Calculated properties

Ac2O3 (P-3m1, trigonal) | r2SCAN meta-GGA | dE_g/dP: 46.3 meV/GPa | calculated volumetric deformation potential of the energy gap: -4.73 eV | incompressibility K: 102 GPa